At the PBEsol on HSE06 geometries level, Ir_Ge in rutile germanium dioxide (space group P42/mnm) (charge 0, spin 1/2, about D2h symmetry, nucleus: Ir with 6 O at 1.94 to 1.97 Å, part of the defect and with the most spin) (remark: transition-metal guests' couplings missed their lab check; much of the isotropic part may be the PAW potential's error; the PAW potential made test molecules' isotropic parts too large; the orbital term is left out, and may be large; the isotropic part lacks core polarization) shows an isotropic ¹⁹³Ir hyperfine coupling a of -45.8 MHz.

According to PBEsol on HSE06 geometries, Ir_i in beta-silicon nitride (charge +2, spin 1/2, about Ci symmetry, nucleus: Ir with 6 N at 2.26 to 2.54 Å, part of the defect and with the most spin) (remark: transition-metal guests' couplings missed their lab check; much of the isotropic part may be the PAW potential's error; the PAW potential made test molecules' isotropic parts too large; the orbital term is left out, and may be large; the isotropic part lacks core polarization) has an isotropic ¹⁹³Ir hyperfine coupling a of 48.0 MHz.

According to PBEsol on HSE06 geometries, Ir on Ti's site in tetragonal SrTiO3 (space group I4/mcm) (charge +1, spin 1, about C1 symmetry, nucleus: Ir with 6 O at 1.88 to 1.98 Å, part of the defect and with the most spin) (remark: transition-metal guests' couplings missed their lab check; much of the isotropic part may be the PAW potential's error; the PAW potential made test molecules' isotropic parts too large; some of the distortion may be the host's own; the orbital term is left out, and may be large; the isotropic part lacks core polarization) has an isotropic ¹⁹³Ir hyperfine coupling a of -47.0 MHz.